Simulation summary

beta-Ga$_{2}$O$_{3}$, point defect Co$_{\mathrm{Ga}}$, charge +1, spin 1/2, on the Ga site with 6 O at a mean 2.00 Å, about Cs symmetry by HSE06 -> net unpaired spin on all cobalt atoms combined 1.07 electrons, net unpaired spin on all gallium atoms combined 0.01 electrons, net unpaired spin on all oxygen atoms combined -0.08 electrons
wurtzite GaN [P6$_{3}$mc], point defect Co$_{\mathrm{Ga}}$, charge 0, spin 2, about Cs symmetry by HSE06 -> net unpaired spin on all cobalt atoms combined 3.04 electrons, net unpaired spin on all gallium atoms combined 0.08 electrons, net unpaired spin on all nitrogen atoms combined 0.88 electrons
monoclinic HfO2 [P21/c], Co on Hf's site, charge -2, spin 3/2, about C1 symmetry by HSE06 -> net unpaired spin on all cobalt atoms combined 2.77 electrons, net unpaired spin on all hafnium atoms combined 0.01 electrons, net unpaired spin on all oxygen atoms combined 0.22 electrons
bixbyite In2O3 [Ia-3], Co on In's site, charge 0, spin 2, on the In site with 6 O at a mean 2.18 Å, about S6 symmetry by DD-PBE0 on HSE06 geometries -> net unpaired spin on all cobalt atoms combined 3.22 electrons, net unpaired spin on all indium atoms combined 0.02 electrons, net unpaired spin on all oxygen atoms combined 0.76 electrons
diamond cubic Si, (Ge$_{\mathrm{Si}}$ + Co$_{\mathrm{i}}$) complex, charge +1, spin 1, about C2v symmetry by HSE06 -> net unpaired spin on all cobalt atoms combined 1.81 electrons, net unpaired spin on all germanium atoms combined -0.01 electrons, net unpaired spin on all silicon atoms combined 0.20 electrons
GaInO$_{4}$Zn [P2/m], point defect Co$_{\mathrm{Ga}}$, Ga and Zn ordered in rows, charge +1, spin 3/2, about Cs symmetry by HSE06 (remark: the ground state is unsure) -> net unpaired spin on all cobalt atoms combined 2.53 electrons, net unpaired spin on all gallium atoms combined 0.01 electrons, net unpaired spin on all indium atoms combined 0.00 electrons, net unpaired spin on all oxygen atoms combined 0.43 electrons, net unpaired spin on all zinc atoms combined 0.03 electrons